First-principles data

Within r2SCAN meta-GGA, Ce2AcPt4 in Immm is found to have a total magnetic moment per atom of 0.00 Bohr magnetons per atom.
Within r2SCAN meta-GGA, GaPaMoO6 in P4_2nm is found to have a total magnetic moment per atom of 0.00 Bohr magnetons per atom.
Within r2SCAN meta-GGA, Ba4FeOs2O12 in R-3m is found to have a total magnetic moment per atom of 0.11 Bohr magnetons per atom.
Ti5NbAl6 in Immm was studied in r2SCAN meta-GGA, where its total magnetic moment per atom equals 0.01 Bohr magnetons per atom.
Within r2SCAN+rVV10, Rb2CdNp3S8 in Cm is found to have a total magnetic moment per atom of 0.00 Bohr magnetons per atom.
Ce2MgPd3Si4 in P-4m2 was studied in r2SCAN meta-GGA, where its total magnetic moment per atom equals 0.00 Bohr magnetons per atom.
Within r2SCAN meta-GGA, MnRh6Zn5 in Cmmm is found to have a total magnetic moment per atom of 0.00 Bohr magnetons per atom.
MnGaTaO6 in P4_2nm was studied in r2SCAN+U, where its total magnetic moment per atom equals 0.00 Bohr magnetons per atom.
AgMnIn2Se4 in Fmm2 was studied in r2SCAN+rVV10, where its total magnetic moment per atom equals 0.60 Bohr magnetons per atom.
Within r2SCAN meta-GGA, Na9GdGe4S12 in C2 is found to have a total magnetic moment per atom of 0.27 Bohr magnetons per atom.
TlAgPuCl6 in P-31c was studied in r2SCAN+rVV10, where its total magnetic moment per atom equals 0.00 Bohr magnetons per atom.
K3CaPu2O6 in C2/m was studied in r2SCAN meta-GGA, where its total magnetic moment per atom equals 0.75 Bohr magnetons per atom.
Within r2SCAN meta-GGA, Zr3CrMn8 in P1 is found to have a total magnetic moment per atom of 0.17 Bohr magnetons per atom.
LaFeC in Fmmm was studied in r2SCAN+rVV10, where its total magnetic moment per atom equals 0.00 Bohr magnetons per atom.
Within r2SCAN meta-GGA, U2Pt2In in P4/mbm is found to have a total magnetic moment per atom of 0.00 Bohr magnetons per atom.
Sc2HfZn3 in P4/mmm was studied in r2SCAN meta-GGA, where its total magnetic moment per atom equals 0.08 Bohr magnetons per atom.
CuCoGaF6 in P-31c was studied in r2SCAN+U, where its total magnetic moment per atom equals 0.00 Bohr magnetons per atom.
PbBi2Fe2TiO9 in Cmm2 was studied in r2SCAN+U, where its total magnetic moment per atom equals 0.00 Bohr magnetons per atom.
Within r2SCAN meta-GGA, MnFeP2 in P2_1/m is found to have a total magnetic moment per atom of 0.00 Bohr magnetons per atom.
Within r2SCAN meta-GGA, MnCu4Au in Pmmm is found to have a total magnetic moment per atom of 0.00 Bohr magnetons per atom.
Within r2SCAN+rVV10, (NH4)2CuCl4·2H2O in P4_2/mnm is found to have a total magnetic moment per atom of 0.05 Bohr magnetons per atom.
TlIn2NpBr6 in R3 was studied in r2SCAN+U, where its total magnetic moment per atom equals 0.40 Bohr magnetons per atom.
VCu3Au4 in Pmma was studied in r2SCAN meta-GGA, where its total magnetic moment per atom equals 0.00 Bohr magnetons per atom.
Within r2SCAN+rVV10, Mg4MnTe4Se in I-4 is found to have a total magnetic moment per atom of 0.00 Bohr magnetons per atom.
Within r2SCAN meta-GGA, LaAgCu2F8 in I-4 is found to have a total magnetic moment per atom of 0.17 Bohr magnetons per atom.
Ba2PdRuO6 in I4/m was studied in r2SCAN meta-GGA, where its total magnetic moment per atom equals 0.00 Bohr magnetons per atom.
MnRuPdSn in I-4m2 was studied in r2SCAN meta-GGA, where its total magnetic moment per atom equals 0.00 Bohr magnetons per atom.
Within r2SCAN+rVV10, CuN4S4Cl2 in Pnma is found to have a total magnetic moment per atom of 0.00 Bohr magnetons per atom.
AgCuCr2O4 in P-6m2 was studied in r2SCAN+U, where its total magnetic moment per atom equals 0.00 Bohr magnetons per atom.
Rb3V2Cl9 in P6_3/mmc was studied in r2SCAN+U+rVV10, where its total magnetic moment per atom equals 0.29 Bohr magnetons per atom.
NpAm2N4 in Pbam was studied in r2SCAN meta-GGA, where its total magnetic moment per atom equals 0.00 Bohr magnetons per atom.
Within r2SCAN+U, K3CaCr2O8H in C2/m is found to have a total magnetic moment per atom of 0.00 Bohr magnetons per atom.